Computed values

Compound & Symmetry & Method & Result \\
\hline
Cs4AuSe & I41/amd & r2SCAN meta-GGA & minimum cesium–selenium bond distance d$_{min}$ 3.65 Å; minimum cesium–gold bond distance d$_{min}$ 3.76 Å \\
CaY$_2$Se$_3$ & P$\bar{3}$m1 & r2SCAN meta-GGA & minimum yttrium–selenium bond distance d$_{min}$ 2.83 Å; minimum calcium–selenium bond distance d$_{min}$ 2.93 Å \\
TiNbMo2 & P4/mmm & r2SCAN meta-GGA & minimum niobium–molybdenum bond distance d$_{min}$ 2.76 Å; minimum titanium–molybdenum bond distance d$_{min}$ 2.76 Å \\
C$_8$H$_5$NO$_4$ & Pna2$_1$ & r2SCAN+rVV10 & minimum carbon–hydrogen bond distance d$_{min}$ 1.08 Å; minimum carbon–oxygen bond distance d$_{min}$ 1.21 Å; minimum oxygen–nitrogen bond distance d$_{min}$ 1.23 Å; C–C nearest-neighbor distance 1.38 Å \\
Tl3MnV2F9 & P-3m1 & r2SCAN+U & minimum vanadium–fluorine bond distance d$_{min}$ 2.09 Å; minimum manganese–fluorine bond distance d$_{min}$ 2.12 Å; minimum thallium–fluorine bond distance d$_{min}$ 2.97 Å \\
Tl2Ba4Cu2HgO10 & I4/mmm & r2SCAN+U & minimum copper–oxygen bond distance d$_{min}$ 1.94 Å; minimum mercury–oxygen bond distance d$_{min}$ 1.97 Å; minimum thallium–oxygen bond distance d$_{min}$ 1.98 Å; minimum barium–oxygen bond distance d$_{min}$ 2.70 Å \\
Na$_2$Sb$_4$O$_7$ & C2/c & r2SCAN meta-GGA & minimum antimony–oxygen bond distance d$_{min}$ 1.96 Å; minimum sodium–oxygen bond distance d$_{min}$ 2.29 Å \\
terbium nickel germanide TbNi5Ge3 & Pnma, orthorhombic & r2SCAN meta-GGA & minimum nickel–germanium bond distance d$_{min}$ 2.30 Å; minimum terbium–germanium bond distance d$_{min}$ 2.96 Å \\
AgMg$_2$GaTe$_4$ & I$\bar{4}$2m & r2SCAN+rVV10 & minimum gallium–tellurium bond distance d$_{min}$ 2.63 Å; minimum magnesium–tellurium bond distance d$_{min}$ 2.78 Å; minimum silver–tellurium bond distance d$_{min}$ 2.80 Å \\
TiCoNiSn & F-43m & r2SCAN meta-GGA & minimum cobalt–tin bond distance d$_{min}$ 2.63 Å; minimum titanium–cobalt bond distance d$_{min}$ 2.63 Å; minimum titanium–nickel bond distance d$_{min}$ 2.63 Å \\
Ca$_3$LaAu$_4$ & Im$\bar{3}$m & r2SCAN meta-GGA & minimum calcium–gold bond distance d$_{min}$ 3.16 Å; minimum lanthanum–gold bond distance d$_{min}$ 3.16 Å \\
Ni(OH)$_2$ & Cm & r2SCAN+U & minimum oxygen–hydrogen bond distance d$_{min}$ 0.96 Å; minimum nickel–oxygen bond distance d$_{min}$ 2.03 Å \\
Y$_3$Ir$_2$Zn$_9$ & Immm & r2SCAN meta-GGA & Zn–Zn nearest-neighbor distance 2.50 Å; minimum iridium–zinc bond distance d$_{min}$ 2.59 Å; minimum yttrium–zinc bond distance d$_{min}$ 2.96 Å; minimum yttrium–iridium bond distance d$_{min}$ 2.98 Å \\
Cr$_2$(SO$_4$)$_3$ & P2$_1$/c & r2SCAN+U & minimum sulfur–oxygen bond distance d$_{min}$ 1.47 Å; minimum chromium–oxygen bond distance d$_{min}$ 1.95 Å \\
Ba$_2$NpSbS$_6$ & P4/mmm & r2SCAN+rVV10 & minimum antimony–sulfur bond distance d$_{min}$ 2.54 Å; minimum neptunium–sulfur bond distance d$_{min}$ 2.57 Å; minimum barium–sulfur bond distance d$_{min}$ 3.53 Å \\
Fr$_2$TcF$_6$ & P$\bar{3}$m1 & r2SCAN meta-GGA & minimum technetium–fluorine bond distance d$_{min}$ 1.95 Å; minimum francium–fluorine bond distance d$_{min}$ 3.24 Å \\
Na$_2$WS$_4$ & I$\bar{4}$2m & r2SCAN+rVV10 & minimum tungsten–sulfur bond distance d$_{min}$ 2.20 Å; minimum sodium–sulfur bond distance d$_{min}$ 2.86 Å \\
LiHgPdF$_6$ & P4$_2$nm & r2SCAN meta-GGA & minimum palladium–fluorine bond distance d$_{min}$ 1.93 Å; minimum lithium–fluorine bond distance d$_{min}$ 2.00 Å; minimum mercury–fluorine bond distance d$_{min}$ 2.18 Å \\
barium palladium iodide Ba3PdI2 & Immm, orthorhombic & r2SCAN+rVV10 & minimum barium–palladium bond distance d$_{min}$ 3.07 Å; minimum barium–iodine bond distance d$_{min}$ 3.55 Å \\
La$_2$InF$_2$ & I4/mmm & r2SCAN meta-GGA & minimum lanthanum–fluorine bond distance d$_{min}$ 2.55 Å; minimum lanthanum–indium bond distance d$_{min}$ 3.44 Å \\
Se2S & P1 & r2SCAN+rVV10 & minimum selenium–sulfur bond distance d$_{min}$ 2.21 Å \\
BaBe$_2$H$_6$ & C2/c & r2SCAN meta-GGA & minimum beryllium–hydrogen bond distance d$_{min}$ 1.41 Å; minimum barium–hydrogen bond distance d$_{min}$ 2.55 Å \\
LiBa2Ag4Al5 & Amm2 & r2SCAN meta-GGA & minimum silver–aluminum bond distance d$_{min}$ 2.64 Å; minimum lithium–aluminum bond distance d$_{min}$ 2.73 Å; minimum barium–silver bond distance d$_{min}$ 3.44 Å; minimum barium–aluminum bond distance d$_{min}$ 3.52 Å \\
SrCuScSe3 & Cmcm & r2SCAN meta-GGA & minimum copper–selenium bond distance d$_{min}$ 2.41 Å; minimum scandium–selenium bond distance d$_{min}$ 2.74 Å; minimum strontium–selenium bond distance d$_{min}$ 3.10 Å \\